Simulation summary

[r²SCAN+rVV10] amorphous hydrogenated silicon-rich nitride (SiN:H) with 13 atomic percent hydrogen (simulation cell Si52N56H16), reaction Si-N + H2O → Si-OH + H-N of one molecule with one Si-N bond, N bound to 3 Si is displaced from Si with 1 H and 3 N ligands, at a single representative 1.75 Å bond forming Si–N–Si angles of 108° and 125° (remark: this method missed its lab check on reaction energies; the glass is a bond-switching model; the attacked bond doesn't fully break): product-state energy with the free molecule plus empty glass as the zero of energy (negative = more stable) = 0.92 eV
[HSE06 on r²SCAN geometries] InGaZnO4 in the amorphous state, Zn atom (bonded to 4 O; 3.82 Å from the defect) at interstitial H (charge -1; as a hydroxyl; nearest metals Zn at 2.6 Å, Zn at 2.7 Å, In at 2.7 Å, In at 2.9 Å and Zn at 3.4 Å) (remark: such values missed their lab check; a learned potential made the glass; it may ionize in a larger cell; metals trap two of the electrons, and in HSE06 such forms are almost never as stable as charge +1): zinc-67 quadrupolar coupling C_Q = 19.3 MHz
[HSE06] Nb on Mo's site beside an adatom of H in free-standing monolayer 2H-MoS2 (remark: depends on the cell's size; the same atoms are lower as another defect; such values missed their lab check): transition level ε(0/+) measured from the VBM = -0.22 eV, transition level ε(0/+) measured down from the CBM = 2.44 eV, absolute (+1/0) transition level (vacuum level = 0) = -6.59 eV
[r2SCAN] NiSi2 in Fm-3m, cubic, native nickel interstitial (Ni_i) (remark: the real crystal may never be dilute in its defects): relaxation volume V_rel calculated with a supercell of 192 lattice sites = 6.6 Å3, shortest defect–Si distance = 2.41 Å, net atomic charge of the Ni defect atom from Bader analysis = -0.12 e
[r2SCAN] amorphous In-Ga-Zn oxide (In:Ga:Zn = 4:2:3), Ga atom (bonded to 4 O; 3.95 Å from the defect) at an O vacancy (charge +2; the missing O was bonded to 2 In and 2 Zn; nearest metals Zn at 2.3 Å, In at 2.5 Å, Zn at 2.6 Å, In at 3.1 Å and In at 3.3 Å) (remark: such values missed their lab check; a learned potential made the glass): ⁷¹Ga NMR quadrupolar coupling parameter C_Q = 18.6 MHz, EFG tensor asymmetry = 0.59
[RPBE//rev-vdW-DF2] reaction Mo(N(CH3)2)4(NH)* → Mo(HN(CH3)2)(N(CH3)2)3N* on Mo/N-terminated β-Mo2N(001): energy barrier for the surface reaction from the adsorbed initial state = 1.58 eV
[HSE06 on r²SCAN geometries] amorphous oxide with a metal composition of In:Ga:Zn = 2:1:3, O atom (bonded to 2 In, 1 Ga and 1 Zn; 3.08 Å from the defect) at interstitial H (charge -1; as a hydroxyl; nearest metals Zn at 2.4 Å, Ga at 2.5 Å, In at 2.7 Å, In at 2.7 Å and In at 2.7 Å) (remark: such values missed their lab check; a learned potential made the glass; metals trap two of the electrons, and in HSE06 such forms are almost never as stable as charge +1; includes a lasting rearrangement of the glass): ¹⁷O quadrupole coupling constant (C_Q) = -2.23 MHz
[CCSD(T)//PBE0-D3(BJ)] the gas-phase reaction [Zr(SH)4]2 → 2 Zr(SH)4 (remark: not checked against measurements): Δ_dissH(298 K) = 146.8 kJ mol⁻¹
[transition-state theory on optB88-vdW//r²SCAN+rVV10] clean (110) facet of W, reaction Mo(CO)6 → Mo(CO)5* + CO* at a full inhibitor layer of pyrrole (bound by pyrrole → C4H4N* + ½ H2; 4.7 per nm²), less one molecule per cell,, 1.48 nm² slab cell, gas phase at 10 Pa (remark: not checked against measurements; from a constrained structure, not a true saddle; with estimated vibrations): activation energy for reaction out of the adsorbed state from the Arrhenius equation at 250 °C = 0.85 eV, base-10 logarithm of the unimolecular rate constant from the adsorbed state in s⁻¹ at 250 °C = 4.9, log10 kr (reverse reaction, kr in s⁻¹) at 250 °C = 0.5, base-10 logarithm of the per-site forward rate in s⁻¹ at 250 °C, assuming no reverse reaction = -0.6
[rev-vdW-DF2 on r²SCAN+rVV10 geometries] H-containing amorphous SiOCN (11 at.% H, simulated as Si40O40N18C10H14), one CO molecule, lowest-energy interstitial site of one cell, centre 3.15 Å from the nearest pristine host atom, shortest contact with the host O···H 2.95 Å (remark: not checked against measurements; the glass is a bond-switching model; for the intact gas, which may also react with the glass): binding energy of the dissolved species in the host (free gas as zero, negative if bound) = -0.38 eV
[r²SCAN+rVV10] perovskite SrTiO3 with 1 Ga for Ti and 1 interstitial H in 8 formula units, lowest arrangement found, stress-free, space group Pm (remark: not checked against measurements; its symmetry isn't settled): Ti-site ECoN = 5.8, maximum Ti displacement from the ideal position = 0.18 Å, average bond length dav of Ga = 1.975 Å, length of the shortest bond to any gallium atom = 1.923 Å, Ga-site ECoN = 5.9, maximum Ga displacement from the ideal position = 0.07 Å
[PBEsol] rock salt Ga0.75Sc0.25N with compensating vacancies on 4.17% of the cation sites and compensating vacancies on 4.17% of the N sites, zero stress, one Ga34Sc12N46 special quasirandom structure (SQS): a lattice parameter = 4.324 Å
[HSE06 on r²SCAN geometries] amorphous In-Ga oxide (In:Ga = 2:1), O atom (bonded to 2 In and 1 Ga at 2.04 to 2.16 Å), defect-free, quenched sample 1 (remark: such values missed their lab check; a learned potential made the glass): ¹⁷O quadrupole coupling constant (C_Q) = 4.04 MHz
[PBEsol on HSE06 geometries] Si2N2O in Cmc21, orthorhombic, silicon-site vacancy (V_Si), charge -3, spin 1/2, about C1 symmetry, nucleus: Si with 3 N at 1.63 to 1.77 Å and 1 O at 1.65 Å, 3.01 Å from the atom with the most spin (remark: the isotropic part lacks core polarization): isotropic ²⁹Si hyperfine parameter A_iso = 11.5 MHz, anisotropic ²⁹Si hyperfine constant b (A∥ = a + 2b) = 0.72 MHz
[r²SCAN+rVV10] clean (0001) facet of Ru, reaction HfCp2Cl2 → Hf(C5H5)2Cl* + Cl* (HfCp2Cl2 = dichlorobis(cyclopentadienyl)hafnium) at a full inhibitor layer of acetylacetone (enol) (bound by Hacac → C5H7O2* + ½ H2; 2.5 per nm²), lateral cell area: 1.57 nm² (remark: not checked against measurements; from a constrained structure, not a true saddle; the inhibitors move aside, over an unknown barrier; the top may be a constrained point on the way into the layer): ΔETS (vs. separated reactants) = 0.07 eV, activation barrier relative to the adsorbed state = 1.03 eV, ETS(inhibited) − ETS(uninhibited), each at its best site = 2.32 eV
[RPBE on r²SCAN geometries] K on Ta's site in amorphous TaN, mean over sites (remark: not checked against measurements; a learned potential made the glass; some hops differ from the host atom's; some hops don't start from their lowest state; only 2 sites gave a value; sites were chosen for an easy hop of the host's atom): binding energy to a neighboring Ta vacancy (positive = attractive) = 1.52 eV
[r²SCAN+rVV10] wurtzite GaN with Lu on 4.17% of the cation sites, stress-free, one quasi-random Ga46Lu2N48 cell: effective coordination of Ga atoms = 4.0, average first-shell bond length of Ga = 1.947 Å, effective coordination of Lu atoms = 4.0, average first-shell bond length of Lu = 2.138 Å, effective coordination of N atoms = 4.0, average first-shell bond length of N = 1.951 Å
[LDA] Gd-doped wurtzite GaN with Gd on 8.33% of cation sites, (0001) film, εxx = εyy = +1%, single SQS cell (Ga44Gd4N48) (remark: the same calculation in r2SCAN+rVV10 missed its lab check): εxx^∞ (x ⊥ c) = 6.05, εzz^∞ (z ∥ c) = 6.14
[HSE06] β-Si3N4, substitutional iridium on the silicon site (Ir_Si), spin state with total moment 2 μB for defect charge -1 and 1 μB for defect charge -2 (remark: the spin is unsure; such values missed their lab check): reorganisation energy λ for q = -1, starting at the q = -2 equilibrium geometry = 0.84 eV, S (q = -1, from the q = -2 geometry) = 35, ħω_eff, charge state q = -1, along the -1/-2 configuration coordinate = 19 meV, reorganisation energy λ for q = -2, starting at the q = -1 equilibrium geometry = 0.82 eV, S (q = -2, from the q = -1 geometry) = 27, ħω_eff, charge state q = -2, along the -1/-2 configuration coordinate = 24 meV
[ωB97M-V//ωB97X-D3(BJ)] RhS2⁺(g) dissociating from its rearranged geometry to RhS(g) and S⁺(g) (remark: not checked against measurements; unsure, as CCSD(T) disagrees; a ground state's spin is unsure): E_diss at 0 K = 6.57 eV
[ωB97M-V//ωB97X-D3(BJ)] gaseous MoF3⁻, quintet, anion of: molybdenum trifluoride (remark: a ground state's spin is unsure): triplet energy relative to the quintet (without ZPE) = 0.05 eV
[DD-PBE0] interstitial O in amorphous In-Ga-Zn-O with an In:Ga:Zn atomic ratio of 2:3:1, at the position where it settles into a peroxide moiety at charge 0, one O bridging In atoms at 2.16 and 2.26 Å, the other bridging In atoms at 2.16 and 2.24 Å (remark: a learned potential made the glass; not checked against measurements, and a related check on crystals missed; a single hole may be bound too weakly; one site in one model): effective U parameter (correlation energy) = -0.26 eV
[r²SCAN+rVV10//rev-vdW-DF2] the reaction NH2* → NH* + H* on Al-terminated RuAl(100) (remark: not checked against measurements): energy change of the surface reaction, each species adsorbed on its own = 0.81 eV
[HSE06 on r²SCAN+rVV10 geometries] substitutional Ti_Hf defect at the (100) 180° domain wall of Pca2_1 HfO2, DW type: tetragonal pattern conserved with no polar-layer offset, charge: 0, defect position in nonpolar parent cell: (0, 0, 0), DW area per defect: 51 Å², DW motion: O stays in its cation tetrahedron (remark: not checked against measurements; depends on the cell's width): domain-wall motion barrier without the defect, for the same wall area = 0.337 eV
[DD-PBE0 on HSE06 geometries] α-Al2O3 in R-3c, rhombohedral, substitutional zirconium on the aluminum site (Zr_Al), charge -1, spin 1, about C3 symmetry, nucleus: Al with 6 O at 1.81 to 1.99 Å, 3.63 Å from the atom with the most spin, mean of 3 alike (remark: the isotropic part lacks core polarization): isotropic ²⁷Al HFCC = 10.5 MHz, ²⁷Al anisotropic hyperfine constant b (A∥ = a + 2b) = 0.61 MHz
[r²SCAN-D4/SMD//B3LYP-D4] aqueous reaction of HF with Si(NH2)2(OH)–N(SiH3)2 (a molecular model of silicon nitride) to cleave the Si–N linkage, microsolvated by 3 extra waters, 1 mol/L etchant, associative route (remark: this method missed its lab check): G(reactant complex) − G(separated reactants) at 25 °C = -9.5 kJ mol⁻¹, Gibbs free energy change at 25 °C from the separated reactants to transition state 1 (Si-F bond-forming step) = 9.7 kJ mol⁻¹, ΔG(INT1, adduct) at 25 °C relative to separated reactants = -32.7 kJ mol⁻¹, Gibbs free energy change from the isolated reactants to the second transition state (hydrogen transfer) at 25 °C = -8.7 kJ mol⁻¹, ΔG of the second intermediate vs. separated reactants (adduct, 25 °C) = -7.0 kJ mol⁻¹, Gibbs free energy change from the separate reactants to transition state 3 (forming the Si–O bond and transferring H) at 25 °C = 6.6 kJ mol⁻¹
[PBEsol] polar orthorhombic (space group No. 29) Hf0.5Zr0.5O2 with Sn on 6.25% of cation sites and uncompensated V_O on 3.12% of the O sublattice, σ = 0, Hf15Zr15Sn2O62 SQS (one configuration), homogeneous P reversal through Pbcm, O anions traversing the metal planes (remark: not checked against measurements): ferroelectric switching energy barrier = 130.4 meV per formula unit, energy of the switched state relative to the initial state, with the dopant sites unchanged = 1.8 meV per formula unit, spontaneous polarization Ps (half the switched charge along c) = 65.7 μC cm⁻²
[transition-state theory on optB88-vdW//r²SCAN+rVV10] amorphous SiO2 with 4.1 OH per 100 Å² of surface, reaction [C5H15N2Si]* + Ru(tmm)(CO)3 → [C5H15N2Si]Ru(tmm)(CO)2* + CO (Ru(tmm)(CO)3 = tricarbonyl(trimethylenemethane)ruthenium) at a full inhibitor layer of tris(dimethylamino)(methyl)silane (bound by SiMe(NMe2)3 + H* → SiC5H15N2* + C2H7N; 1.4 per nm²), less one molecule per cell,, 1.45 nm² slab cell, gas phase at 10 Pa (remark: not checked against measurements; an unconfirmed saddle; one patch of a glass that a learned potential made; the slab has a lower form; with estimated vibrations): log10(r_net / s⁻¹) per site at 150 °C, competing reactions neglected = -19.5, log10(r_net / s⁻¹) per site at 250 °C, competing reactions neglected = -16.1, log10(r_net / s⁻¹) per site at 350 °C, competing reactions neglected = -13.7
[r2SCAN] rutile SnO2 in P42/mnm, Ga on Sn's site next to Ta on Sn's site, charge 0, atom: Ta with 6 O at 1.93 to 2.06 Å, part of the defect: ground-state partial charge on tantalum from Bader analysis = 2.98 e
[r²SCAN+rVV10//rev-vdW-DF2] Ir(211) with adsorbed CH3CH (remark: the same calculation in rev-vdW-DF2 missed its lab check): formation energy referenced to gas-phase CH4 and H2 = 0.56 eV
[r²SCAN+rVV10//rev-vdW-DF2] CH3CCHC adsorbate on the Co/Si-terminated CoSi(100) facet (remark: the same calculation in rev-vdW-DF2 missed its lab check; the slab's lower magnetic state isn't used): formation energy referenced to gas-phase CH4 and H2 = 4.52 eV
[r²SCAN+rVV10//rev-vdW-DF2] MoF6 on Si-terminated tetragonal MoSi2(112) with 9.7 preadsorbed F atoms per nm², simulation cell of 1.24 nm² in the surface plane (remark: the same calculation in rev-vdW-DF2 missed its lab check on clean surfaces; the surface itself rearranges; the layer rearranges into a higher form than its reference, and a lower one may exist; an adsorbed state may be short-lived; may include a further rebuilding of the surface): adsorption energy (negative values indicate binding) = -1.18 eV